4H-SiC, P incorporated on the Si sublattice next to the Si vacancy (PSi–VSi), at the energy minimum of the migration path | DFT-PBEsol (remark: a rival form or path lies close; not checked against measurements) | relaxation volume (charge -2, Fermi level at the valence band top): 0.6 Å³ | relaxation volume (charge -2, Fermi level at the conduction band bottom): 0.3 Å³
diamond cubic Si, interstitial F (F_i), most stable geometry for each charge state | DFT-HSE06 | relaxation volume (charge +1, Fermi level at the valence band top): 13.7 Å³ | relaxation volume (charge +1, Fermi level at the conduction band bottom): 10.9 Å³ | slope of the formation energy with tensile biaxial strain in the (001) plane (charge +1, Fermi level at the valence band top): -106 meV/% | slope of the formation energy with tensile strain under uniaxial stress along [110] (charge +1, Fermi level at the valence band top, minimum over orientations): -94 meV/% | slope of the formation energy with tensile strain under uniaxial stress along [110] (charge +1, Fermi level at the valence band top, maximum over orientations): -5 meV/%
θ-Al2O3 [C2/m], interstitial H (H_i), most stable geometry for each charge state | DD-r2SCAN (remark: not checked against measurements) | relaxation volume (charge -1, Fermi level at the valence band top): 5.5 Å³ | relaxation volume (charge -1, Fermi level at the conduction band bottom): -1.8 Å³ | slope of the formation energy with tensile biaxial strain in the (001) plane (charge -1, Fermi level at the valence band top): -62 meV/% | slope of the formation energy with tensile strain under uniaxial stress along [100] (charge -1, Fermi level at the valence band top): -51 meV/%
monoclinic HfO2 [P21/c], interstitial B, in its lowest form at each charge | DFT-r2SCAN (remark: not checked against measurements) | relaxation volume (charge +3, Fermi level at the valence band top): 5.6 Å³ | relaxation volume (charge +3, Fermi level at the conduction band bottom): 8.2 Å³ | slope of the formation energy with tensile biaxial strain in the (001) plane (charge +3, Fermi level at the valence band top): -10 meV/% | slope of the formation energy with tensile strain under uniaxial stress along [100] (charge +3, Fermi level at the valence band top): 89 meV/%
B2 NiAl, Sn incorporated on the Al sublattice (SnAl) | DFT-PBEsol (remark: not checked against measurements) | relaxation volume: 7.2 Å³ | slope of the formation energy with tensile biaxial strain in the (001) plane: -54 meV/% | slope of the formation energy with tensile strain under uniaxial stress along [100]: -16 meV/%
InGaZnO4 [P2/m], interstitial Ge (Ge_i), ordered-cation model, at the energy minimum of the migration pathway | DFT-r2SCAN (remark: a rival form or path lies close; not checked against measurements) | relaxation volume (charge +2, Fermi level at the valence band top): 29.1 Å³ | relaxation volume (charge +2, Fermi level at the conduction band bottom): 35.5 Å³
wurtzite AlN [P63mc], C incorporated on the Al sublattice (CAl), most stable geometry for each charge state | DFT-HSE06 (remark: not checked against measurements) | relaxation volume (charge +1, Fermi level at the valence band top): -12.7 Å³ | relaxation volume (charge +1, Fermi level at the conduction band bottom): -5.7 Å³ | slope of the formation energy with tensile biaxial strain in the (001) plane (charge +1, Fermi level at the valence band top): 354 meV/% | slope of the formation energy with tensile strain under uniaxial stress along [100] (charge +1, Fermi level at the valence band top): 126 meV/%
alpha-quartz SiO2 [P3221], Pd incorporated on the Si sublattice (PdSi), most stable geometry for each charge state | HSEsol (remark: the spin is unsure; not checked against measurements) | relaxation volume (charge 0): 4.3 Å³
wurtzite GaN [P63mc], Si incorporated on the Ga sublattice next to interstitial F (Si_Ga–F_i), most stable geometry for each charge state | DD-r2SCAN (remark: not checked against measurements) | relaxation volume (charge 0): 2.2 Å³ | slope of the formation energy with tensile biaxial strain in the (001) plane (charge 0): -40 meV/% | slope of the formation energy with tensile strain under uniaxial stress along [100] (charge 0, minimum over orientations): -20 meV/% | slope of the formation energy with tensile strain under uniaxial stress along [100] (charge 0, maximum over orientations): -10 meV/%